Simulation summary

We ran HISS on HfTiAu2 [C2/m] (+1.2% uniaxial strain along [100]) and found that its theoretical band gap is 0.00 eV.